First-principles data

Q: What does r2SCAN on HSE06 geometries give for B on Si's site in 3C-SiC [F-43m] (3C polytype, charge 0, spin 1/2, about C3v symmetry, nucleus: C with 1 B at 1.65 Å and 3 Si at 1.91 Å, 3.12 Å from the atom with the most spin, mean of 3 alike)?
A: The ∫(ρ↑ − ρ↓) dV over the atom's Voronoi cell is 0.035 electrons.

Q: What does PBEsol on HSE06 geometries give for Sn on Si's site next to a vacancy of Si in diamond cubic Si [Fd-3m] (charge 0, spin 1, about D3d symmetry, nucleus: Si with 4 Si at 2.35 to 2.36 Å, 3.89 Å from the atom with the most spin, mean of 12 alike) (remark: the ground state is unsure)?
A: The ∫(ρ↑ − ρ↓) dV over the atom's Voronoi cell is 0.019 electrons.

Q: What does DD-PBE0 on HSE06 geometries give for a ruthenium dopant on a hafnium site in baddeleyite-type hafnium oxide (charge -3, spin 1/2, about C1 symmetry, nucleus: Ru with 4 O at 2.02 to 2.13 Å and 1 Hf at 2.67 Å, part of the defect and with the most spin) (remark: this charge is never the stable one)?
A: The ∫(ρ↑ − ρ↓) dV over the atom's Voronoi cell is 0.936 electrons.

Task: estimate the hybrid DFT (HSE06) result for Si on N's site next to interstitial O in beta-Si3N4 [P63/m] (charge 0, spin 1/2, on the N site with 3 Si at a mean 1.74 Å, about C1 symmetry, nucleus: Si with 3 N at 1.75 to 1.78 Å and 1 Si at 2.27 Å, 2.27 Å from the atom with the most spin) (remark: this charge is never the stable one).
Answer: ∫(ρ↑ − ρ↓) dV over the atom's Voronoi cell 0.006 electrons, net s-electron spin within the atom's projector augmented-wave sphere -0.004 electrons, atomic p spin population ρ_p (PAW sphere) -0.004 electrons and d-orbital spin population in the atom's PAW sphere 0.004 electrons